Simulation summary

LiS (P63/mmc, no. 194), +4.5% biaxial strain in the (0001) plane by TPSS → hole mass (harmonic mean over directions) 0.905 m_e
Li3TaO4 (Pmn21), at 2.5 GPa by LDA → hole mass (harmonic mean over directions) 2.101 m_e
TeO2 (C2/c, no. 15), +4.5% shear strain between [100] and [010] by mBEEF → hole mass (harmonic mean over directions) 1.129 m_e
C22H2F10O2S3 (P-1, no. 2) by rVV10 (remark: doubtful) → hole mass (harmonic mean over directions) 5.181 m_e
Pb2ScLiO6 (R3, no. 146) by TASK (remark: doubtful) → hole mass (harmonic mean over directions) 2.960 m_e
BeMg7S6Se2 (P3m1) by r2SCAN → hole mass (harmonic mean over directions) 0.731 m_e
PbGaIO6 (P312, no. 149) by PBEsol → hole mass (harmonic mean over directions) 0.633 m_e, shear modulus (Hill average) 44.85 GPa, Young's modulus (Hill average) 117.5 GPa, elastic constant C11 210.6 GPa, elastic constant C12 104.4 GPa
alpha-GeSe (Pnma) by r²SCAN+rVV10 → hole mass (harmonic mean over directions) 1.159 m_e
Li2Al2SeTe3 (C2) by SG4 → hole mass (harmonic mean over directions) 0.442 m_e
InKAs (C2/m, no. 12) by r2SCAN → hole mass (harmonic mean over directions) 0.732 m_e, shear modulus (Hill average) 11.50 GPa, Young's modulus (Hill average) 30.25 GPa, Poisson's ratio (Hill average) 0.315, longitudinal speed of sound in a polycrystal 3.240 km/s
NbTaSc2O8 (Pnc2, no. 30), +2.4% biaxial strain in the (001) plane, other dimensions held by r2SCAN → hole mass (harmonic mean over directions) 2.205 m_e, mean in-plane stress, positive in tension 10.48 GPa
Ta2Te8ICl (C2, no. 5) by rev-vdW-DF2 → hole mass (harmonic mean over directions) 0.575 m_e
Ca2CdZnO2S2 (P3m1) by LDA+U → hole mass (harmonic mean over directions) 0.582 m_e
AlCrAc2O6 (P4/mmm, no. 123) by r2SCAN (remark: not the ground state) → hole mass (harmonic mean over directions) 1.705 m_e, shear modulus (Hill average) 128.5 GPa, Young's modulus (Hill average) 317.4 GPa, elastic constant C11 378.0 GPa, elastic constant C12 101.8 GPa, elastic constant C13 118.4 GPa
Al2Ga2B3N7 (Imm2, no. 44) by vdW-DF-C09 → hole mass (harmonic mean over directions) 0.827 m_e
PbLiBr3 (Pm-3m, no. 221) by PBEsol → hole mass (harmonic mean over directions) 0.125 m_e, shear modulus (Hill average) 6.59 GPa, Young's modulus (Hill average) 17.92 GPa, elastic constant C11 52.79 GPa, elastic constant C12 5.57 GPa